DFT results

- monoclinic MgB2S4O16 in C2/c, #15: r2SCAN meta-GGA bulk over shear modulus 1.31, longitudinal sound speed 5.20 km/s, transverse sound speed 3.19 km/s, mean sound speed 3.53 km/s, Debye temperature 461 K, minimum lattice thermal conductivity 1.2 W/(m K)
- orthorhombic Mg14AlBi in Amm2, #38: r2SCAN meta-GGA (remark: metallic, and in good metals electrons carry most of the heat) bulk over shear modulus 2.24, longitudinal sound speed 5.02 km/s, transverse sound speed 2.66 km/s, mean sound speed 2.97 km/s, Debye temperature 312 K, minimum lattice thermal conductivity 0.72 W/(m K)
- CaLaSi in Pnma: r2SCAN meta-GGA (remark: metallic, and in good metals electrons carry most of the heat) bulk over shear modulus 1.71, longitudinal sound speed 4.67 km/s, transverse sound speed 2.68 km/s, mean sound speed 2.97 km/s, Debye temperature 289 K, minimum lattice thermal conductivity 0.59 W/(m K)
- tetragonal Ca3MgS4 in P4/mmm, #123: r2SCAN meta-GGA bulk over shear modulus 1.43, longitudinal sound speed 6.91 km/s, transverse sound speed 4.15 km/s, mean sound speed 4.60 km/s, Debye temperature 489 K, minimum lattice thermal conductivity 1.1 W/(m K)
- Y2Pt3AgSn4 in P-4m2: r2SCAN meta-GGA (remark: metallic, and in good metals electrons carry most of the heat) bulk over shear modulus 5.76, longitudinal sound speed 3.68 km/s, transverse sound speed 1.38 km/s, mean sound speed 1.57 km/s, Debye temperature 167 K, minimum lattice thermal conductivity 0.46 W/(m K)
- Y6AlS4 in Cmcm: r2SCAN meta-GGA (remark: metallic, and in good metals electrons carry most of the heat) bulk over shear modulus 1.89, longitudinal sound speed 5.63 km/s, transverse sound speed 3.14 km/s, mean sound speed 3.49 km/s, Debye temperature 365 K, minimum lattice thermal conductivity 0.81 W/(m K)
- tetragonal ZrPd9Sn2 in P4/mmm, #123: r2SCAN meta-GGA (remark: metallic, and in good metals electrons carry most of the heat) bulk over shear modulus 2.46, longitudinal sound speed 4.88 km/s, transverse sound speed 2.51 km/s, mean sound speed 2.81 km/s, Debye temperature 332 K, minimum lattice thermal conductivity 0.87 W/(m K)
- cubic La12Ni6Ag in Im-3, #204: r2SCAN meta-GGA (remark: metallic, and in good metals electrons carry most of the heat) bulk over shear modulus 3.20, longitudinal sound speed 2.81 km/s, transverse sound speed 1.32 km/s, mean sound speed 1.49 km/s, Debye temperature 147 K, minimum lattice thermal conductivity 0.33 W/(m K)
- Mg2IrGa3 in P63/mmc: r2SCAN meta-GGA (remark: metallic, and in good metals electrons carry most of the heat) bulk over shear modulus 2.20, longitudinal sound speed 4.80 km/s, transverse sound speed 2.55 km/s, mean sound speed 2.85 km/s, Debye temperature 335 K, minimum lattice thermal conductivity 0.86 W/(m K)
- tetragonal WMnAl in I4mm, #107: r2SCAN meta-GGA (remark: metallic, and in good metals electrons carry most of the heat) bulk over shear modulus 1.47, longitudinal sound speed 5.57 km/s, transverse sound speed 3.33 km/s, mean sound speed 3.68 km/s, Debye temperature 461 K, minimum lattice thermal conductivity 1.2 W/(m K)
- rhombohedral ordered Hf0.25Zr0.75Al2 in R3m, #160: r2SCAN meta-GGA (remark: metallic, and in good metals electrons carry most of the heat) bulk over shear modulus 1.17, longitudinal sound speed 7.06 km/s, transverse sound speed 4.46 km/s, mean sound speed 4.91 km/s, Debye temperature 563 K, minimum lattice thermal conductivity 1.3 W/(m K)
- orthorhombic CaPtZn in Pnma, #62: r2SCAN meta-GGA (remark: metallic, and in good metals electrons carry most of the heat) bulk over shear modulus 2.81, longitudinal sound speed 3.89 km/s, transverse sound speed 1.91 km/s, mean sound speed 2.15 km/s, Debye temperature 237 K, minimum lattice thermal conductivity 0.59 W/(m K)
- KTaP2O6(P2O7) in P212121: r2SCAN meta-GGA bulk over shear modulus 1.00, longitudinal sound speed 4.84 km/s, transverse sound speed 3.17 km/s, mean sound speed 3.47 km/s, Debye temperature 428 K, minimum lattice thermal conductivity 1.1 W/(m K)
- tetragonal Ti5VRu4 in P4/mmm, #123: r2SCAN meta-GGA (remark: metallic, and in good metals electrons carry most of the heat) bulk over shear modulus 1.87, longitudinal sound speed 6.52 km/s, transverse sound speed 3.64 km/s, mean sound speed 4.06 km/s, Debye temperature 493 K, minimum lattice thermal conductivity 1.3 W/(m K)
- orthorhombic V3NiPt4 in Pmmm, #47: r2SCAN meta-GGA (remark: metallic, and in good metals electrons carry most of the heat) bulk over shear modulus 1.85, longitudinal sound speed 5.04 km/s, transverse sound speed 2.82 km/s, mean sound speed 3.14 km/s, Debye temperature 388 K, minimum lattice thermal conductivity 1.0 W/(m K)
- cubic MoFeRuZn in F-43m, #216: r2SCAN meta-GGA (remark: metallic, and in good metals electrons carry most of the heat) bulk over shear modulus 3.27, longitudinal sound speed 5.42 km/s, transverse sound speed 2.52 km/s, mean sound speed 2.84 km/s, Debye temperature 354 K, minimum lattice thermal conductivity 1.0 W/(m K)
- triclinic C12H12N2Te2 in P-1, #2: r²SCAN+rVV10 bulk over shear modulus 1.89, longitudinal sound speed 2.82 km/s, transverse sound speed 1.57 km/s, mean sound speed 1.75 km/s, Debye temperature 232 K, minimum lattice thermal conductivity 0.66 W/(m K)
- triclinic Y4Cu7O16 in P-1, #2: r2SCAN meta-GGA bulk over shear modulus 2.39, longitudinal sound speed 6.34 km/s, transverse sound speed 3.28 km/s, mean sound speed 3.68 km/s, Debye temperature 491 K, minimum lattice thermal conductivity 1.4 W/(m K)
- orthorhombic LaPt5Ge2 in Immm, #71: r2SCAN meta-GGA (remark: metallic, and in good metals electrons carry most of the heat) bulk over shear modulus 3.44, longitudinal sound speed 4.06 km/s, transverse sound speed 1.86 km/s, mean sound speed 2.09 km/s, Debye temperature 239 K, minimum lattice thermal conductivity 0.63 W/(m K)
- MgPd2Al3 in P6/mmm: r2SCAN meta-GGA (remark: metallic, and in good metals electrons carry most of the heat) bulk over shear modulus 1.96, longitudinal sound speed 6.09 km/s, transverse sound speed 3.35 km/s, mean sound speed 3.74 km/s, Debye temperature 434 K, minimum lattice thermal conductivity 1.1 W/(m K)
- inverse spinel NiGa2O4 in Imma, #74: r²SCAN+U bulk over shear modulus 2.93, longitudinal sound speed 6.84 km/s, transverse sound speed 3.31 km/s, mean sound speed 3.72 km/s, Debye temperature 508 K, minimum lattice thermal conductivity 1.6 W/(m K)
- rhombohedral AuCrF6 in R-3, #148: r²SCAN+U bulk over shear modulus 1.70, longitudinal sound speed 3.74 km/s, transverse sound speed 2.15 km/s, mean sound speed 2.39 km/s, Debye temperature 306 K, minimum lattice thermal conductivity 0.83 W/(m K)
- tetragonal Ba2S3 in I4_1md, #109: r²SCAN+rVV10 bulk over shear modulus 2.23, longitudinal sound speed 3.82 km/s, transverse sound speed 2.02 km/s, mean sound speed 2.26 km/s, Debye temperature 221 K, minimum lattice thermal conductivity 0.47 W/(m K)
- chalcostibite CuSbS2: r²SCAN+rVV10 bulk over shear modulus 1.80, longitudinal sound speed 4.38 km/s, transverse sound speed 2.47 km/s, mean sound speed 2.75 km/s, Debye temperature 299 K, minimum lattice thermal conductivity 0.69 W/(m K); vs experimental value: longitudinal speed of sound 3.13 km/s (single crystal, ultrasound)